We ran r2SCAN+U with independent particles and r2SCAN+U's gap, where absorption reaches 1 per μm on Sr2Cu(PO4)2 (space group C2/m) (remark: by direct transitions alone, 0.07 eV above the indirect gap) and found that its photon energy at α = 1 × 10⁴ cm⁻¹ is 2.55 eV.
When Rb3BiO3 (space group P213) is calculated with r2SCAN with independent particles and HSE06's gap, where absorption reaches 1 per μm, the photon energy at α = 1 × 10⁴ cm⁻¹ is 4.25 eV.
When ZnGa2GeN4 (space group I-42m) is calculated with r2SCAN with independent particles and HSE06's gap, where absorption reaches 1 per μm, the photon energy at α = 1 × 10⁴ cm⁻¹ is 3.22 eV.
We ran r2SCAN with independent particles and HSE06's gap, where absorption reaches 1 per μm on Bi2SeS2 (space group R-3m) (remark: by direct transitions alone, 0.53 eV above the indirect gap) and found that its photon energy at α = 1 × 10⁴ cm⁻¹ is 2.15 eV.
We ran r2SCAN+U with independent particles and r2SCAN+U's gap, where absorption reaches 1 per μm on Ca2VO3 (space group P-3m1) (gap: own, wavelength: 413, thickness: 200) (remark: 0.41 eV above the gap) and found that its photon energy at α = 1 × 10⁴ cm⁻¹ is 2.73 eV.
We ran r2SCAN with independent particles and HSE06's gap, where absorption reaches 1 per μm on Sb4Te3S3 (space group Pmc21) (remark: by direct transitions alone, 0.29 eV above the indirect gap) and found that its photon energy at α = 1 × 10⁴ cm⁻¹ is 0.97 eV.
When Ba3W2O9 (space group C2/c) (gap: HSE06, wavelength: 589, thickness: 500) is calculated with r2SCAN with independent particles and HSE06's gap, where absorption reaches 1 per μm, the photon energy at α = 1 × 10⁴ cm⁻¹ is 4.57 eV.
We ran r2SCAN+rVV10 with independent particles and HSE06's gap, where absorption reaches 1 per μm on Cu2ZnIn2S5 (space group Cm) and found that its photon energy at α = 1 × 10⁴ cm⁻¹ is 1.29 eV.